MgSnO2 (P21/m, monoclinic), (0 1 0) face, 7.0 Å film | PBE0@PBE | ionization energy: 5.69 eV
LiFeN (P63mc, hexagonal) | DFT-PBEsol | elastic constant C44: 24.39 GPa | Poisson's ratio (Hill average): 0.311 | longitudinal speed of sound in a polycrystal: 6.460 km/s | transverse speed of sound in a polycrystal: 3.385 km/s | elastic Debye temperature: 515.4 K
Ge3Si (P3m1, trigonal) | DFT-PBEsol | lattice constant a: 3.964 Å | lattice constant c: 13.03 Å
GaAl4 (C2/m) | MACE-MPA-0 (machine-learned potential) | volume: 16.7 Å³/atom
Cd8S5Se3 (P3m1, trigonal), point defect Cl_S (site 3 of 5), 1 in 15 | r²SCAN+D4 (remark: doubtful: it includes the strain energy of another functional's geometry) | substitution energy: 0.65 eV
SnCuO2, 2D slab | DFT-r2SCAN (remark: doubtful) | density of states within about 0.4 eV of the Fermi level: 0.267 states/eV per atom
MoTe4Br, neutral Te vacancy (site 1 of 4) in a sheet, 36-atom cell | HSE06@PBE | electron affinity: 3.87 eV
PdNiSi2 (Pmn21, orthorhombic), (0 1 0) face, 10.7 Å film | DFT-PBE | density of states within about 0.2 eV of the Fermi level: 0.342 states/eV per atom
alpha-PbO (P4/nmm), sheet, 2 layers | DFT (LDA) | ionization energy: 4.64 eV
TaW2N3 (P-6m2, hexagonal), (11-20) face, 4.4 Å film | rev-vdW-DF2 | density of states within about 0.2 eV of the Fermi level: 0.716 states/eV per atom
AlGaAs2 (Cm, monoclinic) | MACE-MPA-0 (machine-learned potential) | volume: 23.6 Å³/atom
wurtzite MgTe (P63mc, hexagonal), (11-20) face, 6.8 Å film | DFT-PBEsol | electron affinity: 3.13 eV